Calculated properties

According to harmonic transition-state theory on RPBE//rev-vdW-DF2, CH3CC(a) → CH2CC(a) + H(a) on the Mo(111) facet has a log10 of the forward rate constant in s⁻¹ at 200 °C of 8.8, a log10 of the forward rate constant in s⁻¹ at 300 °C of 9.5, a log10 of the forward rate constant in s⁻¹ at 400 °C of 10.0 and a log10(k_rev/s⁻¹) at 300 °C, per site at unit coverages of 5.4.
According to LDA on r2SCAN+rVV10 geometries, Yb substituting for Al at the 180° domain wall on (11-20) in wurtzite AlN (armchair inversion domain boundary, supercell charge 0, wall cross-section 107 Å² per defect, wall advancing without bending) (remark: not checked against measurements) has an energy barrier for the domain wall to step through the defect in the easier direction of 1.754 eV, an energy barrier for the domain wall to step through the defect in the harder direction of 1.754 eV, an overall energy barrier for the domain wall to pass the defect, easier direction of 2.023 eV, an overall barrier to wall passage through the defect, higher-barrier direction of 2.023 eV and a domain-wall propagation barrier in the absence of the defect, at equal wall area of 1.946 eV.
At the PBEsol level, Ru2Al3 (space group I4/mmm, #139) (remark: not checked against measurements) shows a spin-summed Fermi surface area of 18.3 Å⁻², a Fermi velocity averaged over the Fermi surface of 6.36 ×10⁵ m/s and an electronic density of states at the Fermi energy, N(E_F) of 0.253 states/(eV atom).
According to r2SCAN with a full core hole, an O atom (neighbours Ga at 1.90 Å (which has 4 O), Zn at 2.04 Å (5 O), Zn at 2.12 Å (5 O), In at 2.17 Å (6 O)) in amorphous InGaZnO4 (defect-free, quenched sample 5, 1 eV broadening, energy scale calibrated to ZnO's measured peak) (remark: not checked against measurements; a learned potential made the glass) has an O K-edge σ_abs at peak 1 of 3 of 1.26 Mb, an O K-edge XANES peak height (absolute cross section, 2nd of 3 peaks) of 0.79 Mb and an O K-edge absorption cross section at the 3rd of 3 peaks of 0.66 Mb.
According to r2SCAN+rVV10, initially bare Cu(100), after adsorbing 3.9 N per nm² (1.01 nm² cell) has a Q_Bader (mean, before modification) of surface Cu that ends up bonded to 1 added N of -0.01 e, an avg. Bader partial charge, surface Cu carrying 1 added N, after modification of 0.22 e, a starting mean length of the surviving Cu–Cu back bonds at surface Cu to which 1 added N will be bonded of 2.503 angstrom and a ⟨d(Cu–Cu)⟩ of the intact back bonds after modification for surface Cu bonded to 1 of the added N atoms of 2.548 angstrom.
According to r2SCAN on r2SCAN+rVV10 geometries, an O atom (in a molecule with no bond to the surface; bonded to H and C; donating an H bond to O) of intact adsorbed hexafluoroacetylacetone (enol) on amorphous SiO2 bearing 4.1 silicon-bound CH3 groups per square nanometer (areal coverage of 0.69 per square nanometer) (remark: one small patch, and a learned potential made the glass; at best metastable, as a reacted form is lower) has a Bader charge on O in the ground state of -1.19 e, a Bader charge of O with the core hole (hole charge included) of -0.76 e and a number of electrons gained by the adsorbate on core-hole formation from Bader analysis, which overestimates the charge transfer of 0.07.
At the transition-state theory on ωB97M-V//PBE0-D3(BJ) level, the gas-phase reaction NbMe5 + NH3 → NbMe4(NH2) + CH4 (remark: not checked against measurements; the barrier from the reactants' complex may be much higher) shows a log10(k_obs/s⁻¹) under pseudo-first-order conditions, 100 Pa co-reactant, 200 °C of -3.5, a log10(k_obs/s⁻¹) under pseudo-first-order conditions, 100 Pa co-reactant, 300 °C of -2.5 and a log10(k_obs/s⁻¹) under pseudo-first-order conditions, 100 Pa co-reactant, 400 °C of -1.8.
At the rev-vdW-DF2//r2SCAN+rVV10 level, the etch step (*NH)2(*O)Si(OH) + HCl(g) → (*NH)(*O)SiCl(OH) + *NH2 (HCl breaking the Si-N back bond) on amorphous Si2N2O surface bearing 1.7 NH2 groups, 3.4 OH groups and 3.4 NH groups per square nanometer (Si center, neighbors before reaction O (1.62 Å), O (1.66 Å), N (1.70 Å) and N (1.73 Å), scission of the 1.73 Å bond, 1.18 nm² cell) (remark: r2SCAN+rVV10 missed its lab check on barriers; a higher saddle may lie on the way; its edge-sharing tetrahedra may be unusually reactive; one patch of a glass that a learned potential made; one site of one small amorphous model; the saddle covers only a later part of the step; the saddle covers only part of the step; the surface is metastable, as it has a lower form) shows an E_a (reverse) of 0.54 eV.
According to rev-vdW-DF2, CH3CH2CH2CH adsorbed on Al/Sc-terminated Al3Sc(111) has a smallest bond length between C of the adsorbate and Al of the surface of 2.11 angstrom, a smallest bond length between C of the adsorbate and Sc of the surface of 2.26 angstrom, a smallest bond length between H of the adsorbate and Sc of the surface of 2.13 angstrom and a C–C bond length in the adsorbate of 1.53 angstrom.
According to PBE0-D3(BJ)//ωB97X-D3(BJ), the gas-phase dissociation O3 → O2 + O (parent molecule: ozone) (remark: not checked against measurements) has a BDE(0 K) of 0.69 eV.
At the transition-state theory on ωB97M-V//r2SCAN+rVV10 level, Mo(CO)6 adsorbed on native oxide of tungsten, modeled as amorphous WO3 with 4.1 OH per nm² (1.46 nm² supercell) (remark: not checked against measurements; one patch of a glass that a learned potential made) shows an Arrhenius activation energy for molecular desorption (250 °C) of 0.55 eV, a lg(k_des/s⁻¹), molecular desorption, T = 150 °C of 10.2, a lg(k_des/s⁻¹), molecular desorption, T = 250 °C of 11.4, a lg(k_des/s⁻¹), molecular desorption, T = 350 °C of 12.3 and a lg(k_des/s⁻¹), molecular desorption, T = 450 °C of 12.8.
At the r2SCAN level, near-interface O vacancy in Al2O3/Al0.25Ga0.75N(0001) (Al0.25Ga0.75N(000-1)/a-Al2O3, N face, interface 2, 3.2 Å into a-Al2O3, site coordinated by 3 Al) (remark: one site in one model; includes a wider rearrangement of the stack; not converged with the cell's size; a lower structure may be missing; the same calculation in HSE06 missed its lab check) shows a defect effective U parameter centered on charge state +1 of 0.75 eV.
According to r2SCAN, an In atom (bonded to 5 O; 3.86 Å from the defect) at an O vacancy holding two H (charge +2; as one H on metal and a hydroxyl; the missing O was bonded to 3 In; nearest metals In at 2.1 Å, In at 2.5 Å, Zn at 2.8 Å, In at 2.9 Å and Zn at 3.4 Å) in a-InGaZnO (In:Ga:Zn = 4:2:3) (remark: not checked against measurements; a learned potential made the glass; without the cell's charged background, about 0.2 eV higher per unit of positive charge; with the core hole its sign may differ) has an initial-state contribution to the In 1s binding energy shift from the average over In atoms in the defect-free film of -0.08 eV and an initial-state contribution to the In 1s binding energy shift, referenced to the same atom with no defect present of 0.01 eV.
At the rev-vdW-DF2 level, P-for-S substitution in a freestanding 1T-phase PtS2 monolayer (remark: such values missed their lab check) shows a (0/1+) donor level above the valence band of 0.04 eV, a (0/1+) donor level below the conduction band of 1.72 eV, an ε(+1/0) vs. vacuum of -6.52 eV, a (1−/0) acceptor level above the valence band of 1.06 eV, a (1−/0) acceptor level below the conduction band of 0.70 eV and an ε(0/-1) vs. vacuum of -5.50 eV.
According to ωB97M-V//r2SCAN+rVV10, the reaction Zn* + NMe3(g) → Zn(NMe3)* at a top Zn atom (originally bonded to 4 Cl) on (100) face of ZnCl2 in the δ phase (1.82 nm² surface cell) (remark: not checked against measurements) has a ligand uptake energy (negative = exothermic) of -0.98 eV.
According to PBEsol, polar orthorhombic (Pca21) HfO2 with La on 6.25% of the cation sites and Mo on 3.12% of the cation sites (stress-free, one quasi-random Hf29La2MoO64 cell, uniform polarization reversal through the tetragonal structure) (remark: not checked against measurements) has a ΔE_sw (switching barrier) of 45.5 meV per formula unit, a ΔE(reversed − initial), same dopant site occupancy of -10.8 meV per formula unit and a spontaneous polarization P_s (half the switched charge along c) of 51.5 μC/cm².
At the r2SCAN+rVV10 level, molybdenum atom replacing sulfur in a free-standing 2H-WS2 monolayer shows a stable charge state at midgap Fermi level of 0.00 e.
According to rev-vdW-DF2, the reaction HCOOH* → CHOH* + O* on Rh(111) precovered with 3.0 CH2CHCH2 per nm² (1.01 nm² cell) (remark: not checked against measurements) has a reaction energy with each species adsorbed separately of 0.09 eV.
According to r2SCAN on r2SCAN+rVV10 geometries, a proton bound to O at the head-to-tail 90° domain wall on (101) in tetragonal PbTiO3 (charge +1, defect at (0.5, 0.5, 0) of the non-polar parent's cell, one defect per 89 Å² of wall) (remark: not checked against measurements; the periodic cell distorts the wall's potential step; uncorrected for its images' field, which can attract the wall) has a domain-wall binding energy of the defect (positive = bound) of 0.135 eV and an absolute value of the defect energy difference between the two domains of 0.030 eV.
According to r2SCAN with semicore states, a Zn atom (bonded to 4 O at 1.90 to 2.08 Å) in a-InGaZnO (In:Ga:Zn = 1:3:6) (quenched, defect-free, sample ID 2) (remark: such values missed their lab check; a learned potential made the glass) has a zinc-67 quadrupolar coupling C_Q of 20.7 MHz.
At the B2GP-PLYP-D3(BJ)//ωB97X-D3(BJ) level, the gas-phase dissociative ionization e⁻ + SeCl(NHMe) → Se(NHMe) + Cl⁺ + 2 e⁻ (remark: not checked against measurements) shows a thermochemical onset at 0 K of 15.38 eV.
At the B2GP-PLYP-D3(BJ)//ωB97X-D3(BJ) level, the gas-phase dissociative ionization e⁻ + CoEt(CO)3 → Co(CO)3 + C2H5⁺ + 2 e⁻ (remark: not checked against measurements; the double hybrid and the other functionals disagree; spin-contaminated) shows a thermochemical onset at 0 K of 11.58 eV.
According to PBE0-D3(BJ) on r2SCAN+rVV10 geometries, the reaction Si-O + H2S → Si-SH + H-O of one molecule with one Si-O bond in organosilicate glass (SiCOH) with two methyl groups to three Si (modelled as Si27C18O45H54) (at one 1.62 Å bond picked as typical, with the attacked Si bonded to 3 O and 1 C, and the leaving O to 2 Si at an angle of 150° to the bond) (remark: the same calculation in r2SCAN+rVV10 missed its lab check on reaction energies; the glass is a bond-switching model) has an E(product) − E(empty glass) − E(free molecule) of 0.86 eV.
At the DD-PBE0 + transition-state theory with r2SCAN prefactors level, H_i in a-In-Ga-Zn-O (In:Ga:Zn = 4:1:1) (174-atom model no. 1) (remark: a learned potential made the glass; the activation energy is too high, to judge by measurements) shows an E_a of defect diffusion in charge state +1, 100–400 °C of 1.57 eV and a log10 of the frequency factor D_0 for diffusion in cm²/s, charge +1, 100–400 °C of -1.1.